Simulation summary

compound  symmetry  method  calculated energy band gap [eV]
Ca2Hg  Pnma  r2SCAN+rVV10  0.0